* D023 zirconium trialuminide, (100) slab, thickness t = 4.0 Å: PBE workfunction 3.93 eV; vs experimental value: ZrAl3 (phase not stated): work function = 3.31 eV (1400 K, approximate)
* SnPbSi2CGe3 in #6: PBEsol ΔEf 0.38 eV/atom